Computed values

r2SCAN predicts that Bi3Ga3Se5Te (No. 8) has a calculated bandgap of 0.3 eV.
PBEsol predicts that BaPd2P4 (I4/mmm) has a lowest ω_opt(Γ) (< 0 if imaginary) of 74.62 cm-1.
PBEsol gives BaSe3Si (No. 12) a G_Hill of 11.21 GPa, an isotropic Young's modulus in the Voigt–Reuss–Hill (VRH) scheme of 29.83 GPa, an isotropic Poisson ratio (VRH) of 0.331, a polycrystalline longitudinal sound velocity of 3.030 km/s, a polycrystalline transverse sound velocity of 1.524 km/s and a θD^el of 168.2 K.
HSE06 gives ZrCd2 (Fddd) (on the lattice of ZrSn2) a D(E) averaged from about 0.2 eV below to about 0.2 eV above EF of 0.789 states/eV per atom.
HSE06 predicts that lanthanum cobalt nickel phosphide (LaCoNiP2) (No. 119) (-1% biaxial strain in the (001) plane) has a magnetic moment per atom of 0.4 μB/atom.
PBEsol gives CGe (No. 166) (-1.5% biaxial strain in the (0001) plane) a lowest ω_opt(Γ) (< 0 if imaginary) of 130.6 cm-1, a mean κ_lat (T = 300 K) of 158.4 W m-1 K-1, a κph(300 K) perpendicular to the c axis of 171.3 W m-1 K-1, a c-axis component of the lattice thermal conductivity tensor at 300 K of 132.4 W m-1 K-1 and an average lattice thermal conductivity of the isotopically pure crystal at 300 K of 238.4 W m-1 K-1.
PET-OMat-S (machine-learned potential) predicts that copper aluminum sulfide (CuAlS2) (No. 194) has a formation enthalpy of -0.7 eV/atom.
PBEsol gives niobium gallium phosphide (Nb2GaP) (No. 166) a ρ0λ averaged over transport directions of 10.73 10⁻¹⁶ Ω m², an in-plane ρλ product of 11.31 10⁻¹⁶ Ω m², a c-axis resistivity scaling figure of merit (ρ0λ) of 9.745 10⁻¹⁶ Ω m², an isotropic Poisson ratio (VRH) of 0.315, a polycrystalline longitudinal sound velocity of 5.756 km/s and a polycrystalline transverse sound velocity of 2.993 km/s.